Simulation summary

* tetragonal YScAg2 (P4/mmm): r²SCAN formation energy -0.29 eV per atom